With PBEsol+D3(BJ)-ATM, we obtain for CuAl (No. 187) (biaxially strained by +0.8% in the (0001) plane) an electronic DOS in a window of about ±0.2 eV centered on the Fermi energy of 0.237 states/eV per atom, an E_strain of 1.167 meV atom⁻¹ and a ⟨σ∥⟩ (tension positive) of 1.749 GPa. Calculations on Hg₂TeS (No. 46) with SCAN yield an electronic DOS in a window of about ±0.2 eV centered on the Fermi energy of 0.364 states/eV per atom.